First-principles data

cubic SnZn$_{2}$ (space group Fm$\bar{3}$m, no. 225) by WC -> density of states within about 0.2 eV of the Fermi level 0.245 states/eV per atom, mean Fermi velocity 11.40 10⁵ m/s, elastic constant C11 45.70 GPa, elastic constant C12 56.68 GPa, elastic constant C44 2.65 GPa
orthorhombic ScAg$_{2}$F$_{5}$ (space group Immm, no. 71), P = 1.5 GPa by PBEsol -> calculated band gap 1.39 eV
Y2LuAlO (space group P4/mmm), at 10 GPa by HSE06 -> calculated band gap 0.00 eV
trigonal V$_{2}$TiTa$_{2}$N$_{5}$ (space group P3m1, no. 156) by PET-OMAD-S (machine-learned potential) -> shear modulus (Hill average) 208.1 GPa, Young's modulus (Hill average) 506.1 GPa, elastic constant C11 561.7 GPa, elastic constant C12 143.1 GPa, elastic constant C13 138.4 GPa, elastic constant C33 723.2 GPa